MACE-MPA-0 (machine-learned potential) predicts that TaNbWSi₆ (tantalum niobium tungsten silicide) (Fmm2, No. 42) has a wavenumber of the lowest-lying optical phonon at the Brillouin zone centre (negative if imaginary) of 117.7 1/cm.